Computed values

crystal, space group, system, method, remark, ΔE_sub [eV]
Fe4Al3Si, No. 123, "point defect In_Al (14-fold site), on 1 of 12 sublattice sites", r2SCAN, doubtful: it includes the strain energy of another functional's geometry, 1.98